Computed values

* SiSn (space group P6₃mc): r²SCAN+SOC calculated Eg (direct) 0.351 eV